{"compound": "GeNF", "space_group": "Cmc21, no. 36", "method": "r2SCAN+rVV10", "remark": "elastically unstable", "elastic stiffness C11 [GPa]": 355, "elastic stiffness C12 [GPa]": 12.0, "elastic stiffness C13 [GPa]": 78.2, "elastic stiffness C22 [GPa]": 54.6, "elastic stiffness C23 [GPa]": 28.4, "elastic stiffness C33 [GPa]": 217}
{"compound": "YMgAu2", "space_group": "Fm-3m, no. 225", "method": "r²SCAN", "elastic stiffness C11 [GPa]": 124, "elastic stiffness C12 [GPa]": 76.8, "elastic stiffness C44 [GPa]": 18.8}